Simulation summary

tetragonal Zr2TiGa2 (P4/mbm)
functional: r2SCAN meta-GGA
shear modulus: 78.7 GPa
E: 193 GPa
Poisson coefficient: 0.23
ρ_calc: 6.46 g/cm³
bulk modulus (K): 119 GPa
universal anisotropy index A^U: 0.50

hexagonal ErCuSi (P6_3/mmc)
functional: r2SCAN meta-GGA
shear modulus: 64.8 GPa
E: 161 GPa
Poisson coefficient: 0.24
ρ_calc: 7.99 g/cm³
bulk modulus (K): 100 GPa
universal anisotropy index A^U: 0.67

tetragonal Pd2TaIn (P4/mmm)
functional: r2SCAN meta-GGA
shear modulus: 54.9 GPa
E: 149 GPa
Poisson coefficient: 0.35
ρ_calc: 12.6 g/cm³
bulk modulus (K): 167 GPa
universal anisotropy index A^U: 0.58

monoclinic Ba2Rh2Zn3 (C2/m)
functional: r2SCAN meta-GGA
shear modulus: 22.1 GPa
E: 59.1 GPa
Poisson coefficient: 0.34
ρ_calc: 7.08 g/cm³
bulk modulus (K): 58.9 GPa
universal anisotropy index A^U: 1.7

tetragonal Ca2Pt5Si2 (P4/mmm)
functional: r2SCAN meta-GGA
shear modulus: 61.2 GPa
E: 161 GPa
Poisson coefficient: 0.31
ρ_calc: 12 g/cm³
bulk modulus (K): 143 GPa
universal anisotropy index A^U: 0.27

TiGa2 (I41/amd)
functional: r2SCAN meta-GGA
shear modulus: 76.5 GPa
E: 188 GPa
Poisson coefficient: 0.23
ρ_calc: 6.74 g/cm³
bulk modulus (K): 117 GPa
universal anisotropy index A^U: 0.03

tetragonal LaPt2InSi (P4/nmm)
functional: r2SCAN meta-GGA
shear modulus: 35.1 GPa
E: 96.5 GPa
Poisson coefficient: 0.38
ρ_calc: 11 g/cm³
bulk modulus (K): 129 GPa
universal anisotropy index A^U: 0.71

hexagonal Ca3InO (P6_3/mmc)
functional: r2SCAN meta-GGA
shear modulus: 21.3 GPa
E: 55.0 GPa
Poisson coefficient: 0.29
ρ_calc: 3.49 g/cm³
bulk modulus (K): 43.6 GPa
universal anisotropy index A^U: 2.4